First-principles data

H_i diffusion in C (Fd-3m) (path: the lowest for long-range travel, charge -1) was studied in r2SCAN meta-GGA (remark: this method missed its lab check), where its lowest eigenvalue of the saddle-point elastic dipole tensor relative to the orientation-averaged ground state (positive for lattice expansion) equals -16.6 eV, its middle principal value of the elastic dipole difference between the transition state and the orientational average of the ground state, positive for expansion equals -6.3 eV and its largest principal value of the saddle-point elastic dipole tensor relative to the orientationally averaged ground-state dipole tensor (positive for lattice expansion) equals 19.2 eV.
Within r²SCAN+rVV10, OH/freestanding 1L-MoS2 with V_S in the top S plane at a concentration of 1 per 16 sites of that plane (non-dissociative adsorption, θ = 0.72 nm⁻²) (remark: not checked against measurements) is found to have an adsorption energy E_ads (negative = exothermic) of -3.86 eV.